PdNiSi2 [Pmn2_1, orthorhombic], (010) plane strained biaxially by -3.6%, remaining dimensions unchanged by DFT (PBE) => density of states N(E) averaged over approximately EF ± 0.2 eV 0.284 states/eV per atom
Pd2CuSn [P2_1/m, monoclinic] by PET-MAD-S 1.6 (machine-learned potential) => frequency of the lowest Γ-point optical mode (negative values denote imaginary frequencies) 50.79 cm⁻¹
Hf2ZrGeO8 [C2/m, monoclinic] by HSE06@PBE => computed smallest direct gap 3.506 eV
W2Mo2S7Se [Cm, monoclinic], (100) plane strained biaxially by -1.2% by GFN1-xTB (tight binding) => directionally averaged hole effective mass (harmonic mean) 1.012 m0